cadmium tin oxide (CdSn5O6) (Cmm2) by r2SCAN (remark: doubtful: the gap is so narrow that the bands may be inverted) → hole mass (harmonic mean over directions) 0.792 m_e
Cs4TiSnCl12 (P4/mmm), at 1 GPa by revPBE → computed smallest direct gap 2.385 eV
lead chloride (PbCl2) (Fm-3m) by r2SCAN → Poisson's ratio (Hill average) 0.364, longitudinal speed of sound in a polycrystal 3.324 km/s, transverse speed of sound in a polycrystal 1.538 km/s, elastic Debye temperature 168.8 K [measured: PbCl2 (orthorhombic, Pnma): Poisson's ratio = 0.342 (single crystal, 298 K, isotropic Hill average from single-crystal elastic constants, Brillouin scattering), longitudinal speed of sound = 2.698 km/s (single crystal, 298 K, isotropic Hill average from single-crystal elastic constants, Brillouin scattering), transverse speed of sound = 1.323 km/s (single crystal, 298 K, isotropic Hill average from single-crystal elastic constants, Brillouin scattering), Debye temperature = 148.7 K (single crystal, 298 K, from elastic constants, isotropic Hill average from single-crystal elastic constants, Brillouin scattering)]
MnAuP (P-62m) by PBE → computed band gap 0.00 eV
tin iron manganese oxide (SnFe3Mn4O12) (Im-3) by PBE+U → volume 10.7 Å³/atom
CsCl-type RuSi (Pm-3m) by MACE-MPA-0 (machine-learned potential) → bulk modulus 308 GPa
GeSi3Ta4 (Pmmm) by PET-OMAD-S (machine-learned potential) (remark: without LO-TO splitting) → highest zone-center phonon 401 cm-1
zinc tin oxide (ZnSnO3) (C2/m) by PBE → electron effective mass 0.16 m_e
Mn-Ir-Ni compound MnIr6Ni5 (P4/mmm) by PBE → volume 12.8 Å³/atom
cobalt titanium oxide (Co2TiO5) (Cmcm) by r2SCAN → largest spin moment on one atom 0.000 μB
ruthenium platinum nickel silicide (RuPt2NiSi4) (Pm) by WC → magnetic moment 0.03 μB/atom
CSi7 (Amm2), uniaxially strained by -0.5% along [010] by PBE → density of states within about 0.2 eV of the Fermi level 0.090 states/eV per atom
titanium nickel silicide (Ti3NiSi4) (Pm), uniaxially strained by +0.75% along [001] by r2SCAN → density of states within about 0.2 eV of the Fermi level 0.540 states/eV per atom
GeHf2N4 (Pm) by PET-OMat-S (machine-learned potential) → lowest optical phonon at the zone centre (negative if imaginary) 53.95 cm⁻¹
chromium tungsten nitride (CrWN2) (Pmm2), under +3% shear between [010] and [001] by PBEsol (remark: doubtful) → density of states within about 0.2 eV of the Fermi level 0.613 states/eV per atom, mean Fermi velocity 3.410 10⁵ m/s, energy relative to the unstrained cell 6.223 meV/atom, shear stress 7.334 GPa
Al3AsPSb (P3m1) by PBE → formation energy -0.37 eV/atom